Simulation summary

CF₂C(O)CC(CF)O adsorbed on Al/Cu-terminated η2-CuAl(001) (axes b < c < a) by RPBE//rev-vdW-DF2 (remark: the same calculation in rev-vdW-DF2 missed its lab check; some starts fell apart, so it may be short-lived) => formation energy (gas-phase reference states: H₂O, CH₄, HF, H₂) 11.07 eV
gallium vacancy near the heterointerface of pseudomorphic Al₀.₅Ga₀.₅N grown on GaN(0001), 1.0 Å into the Al0.5Ga0.5N from interface 2, the N face, (000-1), of GaN against Al0.5Ga0.5N, at a site bonded to 4 N, Fermi level at the VBM of GaN, against α-Ga by HSE06 hybrid DFT (remark: one site in one model; the defect moves or rebonds away from this site; a hybrid's energy for a metal is a doubtful reference; not checked against measurements) => ΔEf, charge state +4 6.04 eV, ΔEf, charge state +3 6.00 eV, ΔEf, charge state +2 6.95 eV
SiH₂I adsorbed on silicon-terminated RhSi(011) with the MnP structure (lattice axes b < a < c) and a precoverage of 8.2 I per nm², 1.58 nm² cell by rev-vdW-DF2 (remark: this method missed its lab check on clean surfaces; the layer rearranges into a higher form than its reference, and a lower one may exist; an adsorbed state may be short-lived) => E_f [SiH₄(g)/HI(g)/H₂(g) reference] -0.17 eV, coverage-induced change in adsorption energy from the clean surface (positive if weaker) 2.15 eV
Me-amd adsorbed on Al/Cu-terminated θ-CuAl2(101), Me-amd: N,N'-dimethylacetamidinate by RPBE//rev-vdW-DF2 (remark: the same calculation in rev-vdW-DF2 missed its lab check) => E_f [CH₄(g)/NH₃(g)/H₂(g) reference] 4.65 eV
CF3C(O)2CHC(CF3)O adsorbed on Rh(100) by RPBE//rev-vdW-DF2 (remark: the same calculation in rev-vdW-DF2 missed its lab check) => formation energy (gas-phase reference states: H₂O, CH₄, HF, H₂) 12.64 eV
N_O defect near the Al₂O₃-on-GaN(0001) interface, 1.8 Å into the amorphous Al2O3 from interface 2, the N face, (000-1), of GaN against Al2O3, at a site bonded to 3 Al, Fermi level at the VBM of GaN, against N2 molecules and O2 molecules by HSE06 hybrid DFT (remark: one site in one model; the defect moves or rebonds away from this site; not checked against measurements) => ΔEf, charge state -1 6.32 eV
Ni(CH₃NC(CH₃)NCH₂)* on Al-terminated Ni₂Al₃(10-11) by optB88-vdW//rev-vdW-DF2 (remark: the same calculation in rev-vdW-DF2 missed its lab check) => formation energy w.r.t. Ni(s) + CH₄(g) + NH₃(g) + H₂(g) 1.97 eV
cyclo[CCCH₂CH₂CH(O)CCHCH] surface species on iridium (100) by rev-vdW-DF2 (remark: this method missed its lab check) => E_f [H₂O(g)/CH₄(g)/H₂(g) reference] 6.96 eV
oxygen interstitial (O_i) in the vicinity of the monolayer MoS₂/a-HfO₂ interface, 0.1 Å into the monolayer MoS2 from interface 2, bonded to 3 Hf at charge +2, bonded to 3 Hf at charge -2, Fermi level at the VBM of monolayer MoS2, against O2 molecules by r2SCAN+rVV10 (remark: one site in one model; its depth differs with its charge; not checked against measurements) => ΔEf, charge state -1 1.35 eV
interstitial O near the interface of SiO2 on GaN(1-100), 0.5 Å into the amorphous SiO2 from interface 1, bonded to 2 Si at charge 0, Fermi level at the VBM of GaN, against O2 molecules by r2SCAN meta-GGA (remark: one site in one model; the defect moves or rebonds away from this site; not checked against measurements) => ΔEf, charge state 0 -1.42 eV
N_O defect near the interface between amorphous HfO₂ and the amorphous InGaZn₄O₇ beneath it, 0.2 Å into the amorphous InGaZn4O7 from interface 2, at a site bonded to 2 Hf + 1 Zn, Fermi level at the VBM of amorphous InGaZn4O7, against N2 molecules and O2 molecules by r2SCAN meta-GGA (remark: one site in one model; not converged with the cell's size; not checked against measurements) => ΔEf, charge state +5 -0.50 eV
O_i near the a-HfO₂/a-InGa₃Zn₂O₈ interface, 0.1 Å into the amorphous HfO2 from interface 2, bonded to 1 Hf + 2 O at charge +2, bonded to 2 Hf + 1 In at charge -2, Fermi level at the VBM of amorphous InGa3Zn2O8, against O2 molecules by HSE06 hybrid DFT (remark: one site in one model; not checked against measurements) => ΔEf, charge state +2 -0.66 eV, ΔEf, charge state +1 -0.05 eV, ΔEf, charge state 0 0.62 eV, ΔEf, charge state -1 2.89 eV
Cl at an interstitial site in amorphous In-Zn oxide (In:Zn = 2:1 at. ratio), mean over sites, Fermi level at the conduction band minimum, against ½Cl2 by HSE06 hybrid DFT (remark: a learned potential made the glass; not checked against measurements) => ΔEf (charge -1) -0.47 eV
COOH on N(CH₃)₂-precovered Mo(110) (2.7 N(CH₃)₂/nm²), 1.12 nm² cell by RPBE//rev-vdW-DF2 (remark: the same calculation in rev-vdW-DF2 missed its lab check on clean surfaces) => E_f [H₂O(g)/CH₄(g)/H₂(g) reference] 1.47 eV, coverage-induced change in adsorption energy from the clean surface (positive if weaker) -0.07 eV
SiIOC(CH3)(CHC(CH3)(O)) adsorbed on Ni/Si-terminated NiSi(010) (axes b < a < c) by rev-vdW-DF2 (remark: this method missed its lab check) => formation energy with gas-phase CH₄, H₂O, SiH₄, HI and H₂ molecules as reference 0.91 eV
BOC(CH₃)(CHC(CH₃)(O))* on Pt(111) by RPBE//rev-vdW-DF2 (remark: the same calculation in rev-vdW-DF2 missed its lab check) => formation energy (gas-phase reference states: BH₃, H₂O, CH₄, H₂) 4.55 eV
self-trapped holes (a peroxide at charge +2) in amorphous InGaZnO4 of low density (5.53 g/cm³), on atoms within a few Å of an O site at the top of the valence band, originally bonded to Ga at 1.95 Å, Zn at 1.97 Å, Zn at 2.04 Å, Zn at 2.08 Å, Fermi level at the conduction band minimum, against the perfect film by HSE06 (relaxed in HSE06) (remark: a learned potential made the glass; not checked against measurements, and a related check on crystals missed; one site in one model; includes a lasting rearrangement of the glass; a lower form of another sort isn't counted) => ΔEf (charge +1) 2.17 eV
V_O near the orthorhombic HfO₂(100)/amorphous SiO₂ interface, 3.0 Å into the orthorhombic HfO2 from interface 1, at a site bonded to 4 Hf, Fermi level at the VBM of orthorhombic HfO2, against O2 molecules by HSE06 hybrid DFT (remark: one site in one model; not checked against measurements) => ΔEf, charge state +2 -1.85 eV, ΔEf, charge state +1 2.21 eV, ΔEf, charge state 0 6.37 eV, ΔEf, charge state -1 11.82 eV, ΔEf, charge state -2 17.11 eV
vacant O site near the interface of the HfO₂/SiO₂ stack on the (001) face of Si, 0.8 Å into the amorphous SiO2 from interface 3, the second interface of SiO2 with HfO2, at a site bonded to 2 Hf + 1 Si, Fermi level at the VBM of Si, against O2 molecules by HISS (remark: one site in one model; the defect moves or rebonds away from this site; not converged with the cell's size; not checked against measurements) => ΔEf, charge state 0 5.59 eV
atomic H adsorbed on Ru(0001) precovered with 11.8 F per nm², 1.02 nm² cell by optB88-vdW//rev-vdW-DF2 (remark: the same calculation in rev-vdW-DF2 missed its lab check on clean surfaces) => energy of formation from H₂(g) 0.02 eV, coverage-induced change in adsorption energy from the clean surface (positive if weaker) 0.58 eV
V_Si near the interface of ZrO₂ over SiO₂ on Si(001), 7.2 Å into the Si from interface 1, the upper (001) face of Si against SiO2, at a site bonded to 4 Si, Fermi level at the VBM of Si, against Si by HISS (remark: one site in one model; not converged with the cell's size; not checked against measurements) => ΔEf, charge state -2 6.82 eV
SiH₂CH₃ adsorbed on the Si-terminated (112) surface of tetragonal MoSi₂ precovered with Si at 16.9 nm⁻², 1.24 nm² cell by rev-vdW-DF2 (remark: this method missed its lab check on clean surfaces; the surface itself rearranges; the layer rearranges into a lower form than its reference) => E_f [CH₄(g)/SiH₄(g)/H₂(g) reference] -0.61 eV, coverage-induced change in adsorption energy from the clean surface (positive if weaker) 0.02 eV
interstitial C near the interface between nitrided SiO₂ and the polar faces of 4H-SiC, 5.6 Å into the amorphous SiO2 from interface 2, the C face, (000-1), of 4H-SiC against nitrided SiO2, bonded to 2 O + 1 Si at charge +2, bonded to 1 O + 2 Si at charge -2, Fermi level at the VBM of 4H-SiC, against graphite by r2SCAN meta-GGA (remark: one site in one model; includes a wider rearrangement of the stack; not checked against measurements) => ΔEf, charge state 0 4.31 eV
Ti(CH3C(CH3)O) adsorbed on Si/Ti-terminated C54-TiSi2(131) (axes a < b < c) by rev-vdW-DF2 (remark: this method missed its lab check) => formation energy w.r.t. Ti(s) + CH₄(g) + H₂O(g) + H₂(g) 0.46 eV